DFT results

compound	symmetry	theory	net magnetization [μ_B/atom]
Sr₂EuSnS₄	P4/mmm, no. 123	r2SCAN	0.00